Computed values

Within PBE0-D3(BJ)//ωB97X-D3(BJ), the reactant complex of the gas-phase reaction HfCpCl3 + C6H5OH → Hf(OC6H5)Cl3 + CpH (singlet; second reactant: a molecular model of a phenolic hydroxyl; surface modeled: an oxidised carbon mask, or a resist) (remark: not checked against measurements) is found to have an enthalpy at 298 K relative to the separated reactants of -32.4 kJ/mol.
Within r2SCAN-D4//ωB97X-D3(BJ), the reactant complex of the gas-phase ligand exchange TaBr5 + SiH3N(CH3)2 → Ta(N(CH3)2)Br4 + SiH3Br (singlet) (remark: not checked against measurements) is found to have an enthalpy at 298 K relative to the separated reactants of -58.1 kJ/mol.
Within PW6B95-D3(BJ)//ωB97X-D3(BJ), the complex formed between MoO₂Br₂ and SiH₃NHSiH₃ prior to their gas-phase reaction to MoO(N(SiH₃)₂)(OH)Br₂ (singlet; second reactant: a molecular model of an imide bridge; surface modeled: silicon nitride) (remark: not checked against measurements) is found to have an enthalpy at 298 K relative to the separated reactants of -35.7 kJ/mol.
the pre-reactive complex in the gas-phase insertion reaction of TaCl₅ with SiH₂ to give Ta(SiH₂Cl)Cl₄ (2S+1 = 1) was studied in ωB97M-V//ωB97X-D3(BJ) (remark: not checked against measurements), where its enthalpy at 298 K relative to the separated reactants equals -109.5 kJ/mol.